When the reaction Hf* + 4 Cl* + H2(g) → Hf vacancy + HfHCl3(g) + HCl(g) at a top Hf atom (originally bonded to 4 O and 3 Cl) on chlorinated monoclinic HfO2(-111) surface at a Cl coverage of 9.2 nm⁻² (1.31 nm² cell) is calculated with ωB97M-V//r2SCAN+rVV10 (remark: r2SCAN+rVV10 missed its lab check on which materials etch; includes the strain of a crowded layer; may include a rearrangement of the surface), the overall ΔE per removed atom is 3.66 eV.

We ran HSE06-D3(BJ)//r2SCAN+rVV10 on the reaction Hf* + 4 F* + 2 SiCl4(g) → Hf vacancy + HfF2Cl2(g) + 2 SiFCl3(g) at a top Hf atom (originally bonded to already come out onto the surface, 6.3 Å from its site, and has 6 F) on fluorinated (-111) facet of m-HfO2 carrying 18.3 F per square nanometre (in a rebuilt form of the surface, 1.31 nm² cell) (remark: r2SCAN+rVV10 missed its lab check on which materials etch; the surface has many rebuilt forms, and lower ones may exist; the surface is metastable, as it has a lower form) and found that its overall ΔE per removed atom is 2.02 eV.

When the reaction Ga* + 3 F* + 2 Hhfac(g) → Ga vacancy + GaF(hfac)2(g) + 2 HF(g) at a top Ga atom (originally bonded to 5 F) on GaF3(01-12) at its fivefold site (2.01 nm² cell) is calculated with ωB97M-V//r2SCAN+rVV10 (remark: r2SCAN+rVV10 missed its lab check on which materials etch), the overall ΔE per removed atom is 3.48 eV.

When the etch reaction MgCl2(s) + 2 iPrOH(g) → Mg(OiPr)2(g) + 2 HCl(g) of MgCl2 bulk [R-3m] is calculated with HSE06-D3(BJ)//r2SCAN+rVV10 (remark: only r2SCAN+rVV10 has a lab check's verdict), the overall ΔE per removed atom is 4.57 eV.

When the reaction In* + 3 HCl(g) + 2 N2H4(g) → In vacancy holding 3 H + InCl3(N2H4)2(g) at a top In atom (originally bonded to 5 O) on pristine bixbyite In2O3(111) surface (1.78 nm² cell) is calculated with r2SCAN+rVV10 (remark: not checked against measurements), the overall ΔE per removed atom is -3.85 eV.

We ran ωB97M-V//r2SCAN+rVV10 on the reaction Hf* + 4 F* + 3 CH4(g) → Hf vacancy + HfF(CH3)3(g) + 3 HF(g) at a top Hf atom (originally bonded to 6 F) on (100) facet of HfF4 (1.52 nm² cell) (remark: r2SCAN+rVV10 missed its lab check on which materials etch) and found that its overall ΔE per removed atom is 10.71 eV.

We ran rev-vdW-DF2//r2SCAN+rVV10 on the etch reaction CoCl2(s) + THF(g) → CoCl2(THF)(g) of CoCl2 bulk [R-3m] (remark: only r2SCAN+rVV10 has a lab check's verdict) and found that its overall ΔE per removed atom is 1.00 eV.

We ran r2SCAN+rVV10 on the reaction Al* + 3 F* + 2 HI(g) → AlFI2(g) + 2 HF(g) at the added Al atom (originally bonded to 5 F) on α-AlF3(01-12) plus one AlF3 unit (1.92 nm² cell) (remark: this method missed its lab check on which materials etch) and found that its overall ΔE per removed atom is 4.15 eV.

When the reaction Al* + 3 F* + SiBr4(g) → Al vacancy + AlF2Br(g) + SiFBr3(g) at a top Al atom (originally bonded to 2 O and 2 F) on amorphous Al2O3 with 7.2 F per nm² (1.11 nm² cell) is calculated with rev-vdW-DF2//r2SCAN+rVV10 (remark: r2SCAN+rVV10 missed its lab check on which materials etch; one patch of a glass that a learned potential made; the surface is metastable, as it has a lower form), the overall ΔE per removed atom is 2.52 eV.

We ran HSE06-D3(BJ)//r2SCAN+rVV10 on the reaction Hf* + 4 F* + Zn(C2H5)2(g) → HfF3(C2H5)(g) + ZnF(C2H5)(g) at the added Hf atom (originally bonded to 6 F) on HfF4(100) with one added HfF4 unit (1.52 nm² cell) (remark: r2SCAN+rVV10 missed its lab check on which materials etch) and found that its overall ΔE per removed atom is 2.71 eV.

We ran ωB97M-V//r2SCAN+rVV10 on the etch reaction TiO2(s) + 4 Hhfac(g) → Ti(hfac)4(g) + 2 H2O(g) of TiO2 bulk [P42/mnm] (remark: only r2SCAN+rVV10 has a lab check's verdict) and found that its overall ΔE per removed atom is 0.13 eV.

We ran r2SCAN+rVV10 on the etch reaction InF3(s) + CH4(g) → InF2(CH3)(g) + HF(g) of InF3 bulk [R-3c] and found that its overall ΔE per removed atom is 4.09 eV.

When the reaction Zr* + 4 F* + SiBr4(g) → Zr vacancy + ZrF3Br(g) + SiFBr3(g) at a top Zr atom (originally bonded to 6 F) on β-ZrF4(100) surface (1.54 nm² cell) is calculated with rev-vdW-DF2//r2SCAN+rVV10 (remark: r2SCAN+rVV10 missed its lab check on which materials etch), the overall ΔE per removed atom is 2.31 eV.

When the reaction Ca* + 2 F* + 2 Hhfac(g) → Ca vacancy + Ca(hfac)2(g) + 2 HF(g) at a top Ca atom (originally bonded to 7 F) on (111) facet of CaF2 (1.52 nm² cell) is calculated with rev-vdW-DF2//r2SCAN+rVV10 (remark: r2SCAN+rVV10 missed its lab check on which materials etch), the overall ΔE per removed atom is 4.43 eV.

We ran ωB97M-V//r2SCAN+rVV10 on the reaction Y* + 3 F* + 2 H2(g) → Y vacancy + YH2F(g) + 2 HF(g) at a top Y atom (originally bonded to 8 F) on (010) facet of YF3 (1.66 nm² cell) (remark: r2SCAN+rVV10 missed its lab check on which materials etch) and found that its overall ΔE per removed atom is 11.32 eV.

When the etch reaction CuCl2(s) + CH3CN(g) → CuCl2(CH3CN)(g) of CuCl2 bulk [C2/m] is calculated with RPBE//r2SCAN+rVV10 (remark: only r2SCAN+rVV10 has a lab check's verdict), the overall ΔE per removed atom is 0.01 eV.

When the reaction Sn* + 4 F* + 3 CH3SH(g) → Sn vacancy + SnF(SCH3)3(g) + 3 HF(g) at a top Sn atom (originally bonded to 6 F) on SnF4(001) (1.65 nm² cell) is calculated with r2SCAN+rVV10 (remark: this method missed its lab check on which materials etch), the overall ΔE per removed atom is 3.99 eV.

When the etch reaction LaF3(s) + 2 HBr(g) → LaFBr2(g) + 2 HF(g) of LaF3 bulk [P-3c1] is calculated with rev-vdW-DF2//r2SCAN+rVV10 (remark: only r2SCAN+rVV10 has a lab check's verdict), the overall ΔE per removed atom is 4.02 eV.

When the reaction Ni* + 2 Cl* + 2 Hacac(g) → Ni vacancy + Ni(acac)2(g) + 2 HCl(g) at a top Ni atom (originally bonded to 5 Cl) on NiCl2(10-14) (1.44 nm² cell) is calculated with HSE06-D3(BJ)//r2SCAN+rVV10 (remark: r2SCAN+rVV10 missed its lab check on which materials etch; another spin state is close in energy), the overall ΔE per removed atom is 3.00 eV.

When the reaction Pd* + 2 Cl* + PMe3(g) → Pd vacancy + PdCl2(PMe3)(g) at a top Pd atom (originally bonded to 4 Cl) on α-PdCl2(110) (1.55 nm² cell) is calculated with RPBE//r2SCAN+rVV10 (remark: not checked against measurements), the overall ΔE per removed atom is -0.23 eV.

We ran rev-vdW-DF2//r2SCAN+rVV10 on the reaction Zr* + 4 F* + Si(CH3)3(OCH3)(g) → Zr vacancy + ZrF3(OCH3)(g) + SiF(CH3)3(g) at a top Zr atom (originally bonded to already come out onto the surface, 6.4 Å from its site, and has 6 F) on fluorinated monoclinic ZrO2(-111), with 18.0 F per nm² (in a rebuilt form of the surface, 1.33 nm² cell) (remark: r2SCAN+rVV10 missed its lab check on which materials etch; the surface has many rebuilt forms, and lower ones may exist; the surface is metastable, as it has a lower form) and found that its overall ΔE per removed atom is 1.85 eV.

We ran r2SCAN+rVV10 on the etch reaction LaCl3(s) + THF(g) → LaCl3(THF)(g) of bulk LaCl3 [P63/m] and found that its overall ΔE per removed atom is 2.14 eV.

When the etch reaction ScF3(s) + 2 CH3OH(g) → ScF(OCH3)2(g) + 2 HF(g) of ScF3 bulk [Pm-3m] is calculated with r2SCAN+rVV10, the overall ΔE per removed atom is 4.80 eV.

When the etch reaction NiF2(s) + 2 Hacac(g) → Ni(acac)2(g) + 2 HF(g) of NiF2 bulk [P42/mnm] is calculated with RPBE//r2SCAN+rVV10 (remark: only r2SCAN+rVV10 has a lab check's verdict; another spin state is close in energy), the overall ΔE per removed atom is 0.13 eV.

We ran HSE06-D3(BJ)//r2SCAN+rVV10 on the reaction Zn* + 2 F* + CF3COOH(g) → Zn vacancy + ZnF(CF3COO)(g) + HF(g) at a top Zn atom (originally bonded to 4 F and 1 O) on fluorinated wurtzite ZnO(10-10), with 11.9 F per nm² (1.34 nm² cell) (remark: r2SCAN+rVV10 missed its lab check on which materials etch; the surface is metastable, as it has a lower form) and found that its overall ΔE per removed atom is 2.46 eV.

When the reaction Ga* + 3 F* + 2 SiCl4(g) → Ga vacancy + GaFCl2(g) + 2 SiFCl3(g) at a top Ga atom (originally bonded to 3 F and 2 O) on β-Ga2O3(010) slab with a fluorinated surface holding 11.6 F per nm² (1.37 nm² cell) is calculated with ωB97M-V//r2SCAN+rVV10 (remark: r2SCAN+rVV10 missed its lab check on which materials etch; the surface is metastable, as it has a lower form), the overall ΔE per removed atom is 3.04 eV.

We ran r2SCAN+rVV10 on the etch reaction SnO2(s) + 4 Hacac(g) → Sn(acac)4(g) + 2 H2O(g) of SnO2 bulk [P42/mnm] and found that its overall ΔE per removed atom is 1.11 eV.

When the reaction Mg* + 2 F* + 2 HCl(g) → Mg vacancy + MgCl2(g) + 2 HF(g) at a top Mg atom (originally bonded to 5 F) on (110) facet of MgF2 (1.58 nm² cell) is calculated with r2SCAN+rVV10 (remark: this method missed its lab check on which materials etch), the overall ΔE per removed atom is 5.79 eV.

When the reaction Al* + 3 F* + SiH4(g) → Al vacancy + AlHF2(g) + SiH3F(g) at a top Al atom (originally bonded to 4 F and 2 O) on amorphous form of AlOF (in a rebuilt form of the surface, 1.39 nm² cell) is calculated with RPBE//r2SCAN+rVV10 (remark: r2SCAN+rVV10 missed its lab check on which materials etch; one site of one small amorphous model), the overall ΔE per removed atom is 3.50 eV.